Simulation summary

compound; space group; system; theory; result; lab value
ReRuOs₂; P6̄m2; -; r²SCAN; formation energy -0.05 eV per atom; -
ordered Mg₀.₅Zn₀.₅O; P4/mmm; temperature: 300, grain: 20; Boltzmann equation in PET-MAD, on a structure that the potential relaxed and DFT didn't; mean lattice thermal conductivity in grains of 20 nm at 300 K by the Boltzmann equation in a learned potential 6.44 W/(m K); -
SiSeS; P3₂21; -; r²SCAN; formation energy -0.61 eV per atom; -
MgIn₄N₅; I4̄; -; r2SCAN+rVV10; volume 15.0 Å³ per atom; -
cobalt metal (Co); Fm3̄m; -; r²SCAN; magnetic moment 1.84 μB per atom; saturation moment per atom 1.7 μB (fcc, approximate value)
SnSb₂ (201); P4/mmm; -; r2SCAN+rVV10; work function 4.26 eV; -
ordered Cu₂SiSe₀.₅S₂.₅; Cm; -; r²SCAN; "density 4.23 g/cm³; energy above competing phases 12 meV/atom; cohesive energy 4.03 eV/atom"; -
BiInO3; Pna21; -; HSEsol; computed band gap 4.16 eV; -
Hg₂S₂O₇; C2; -; r2SCAN+D4; formation energy -1.11 eV per atom; -
AgCuSiTe₃; Cc; temperature: 600, bands: hse06, carriers: electrons, doping: 19; r2SCAN's bands fitted to HSE06's (with spin-orbit coupling); band gap of the bands used, in HSE06 with spin-orbit coupling 0.96 eV; -
Mg₃GeSb₄(BF₄)₄F₁₈; R3; -; r2SCAN, static, by perturbation theory; "powder-averaged static d 1.15 pm/V; largest static d for like polarisations 1.67 pm/V"; -
Li2HfTiIr2GeSi; R3m; -; r²SCAN; formation energy -0.84 eV per atom; -